Calculated properties

r²SCAN run on Sr₂ZrHfO₆ (I4/m) (remark: doubtful: it includes the strain energy of another functional's geometry) finished: ΔE_f = -3.69 eV per atom
GGA-PBE run on Ca₂Ni₂₁B₆ (Fm-3m) finished: ΔE_f = -0.24 eV per atom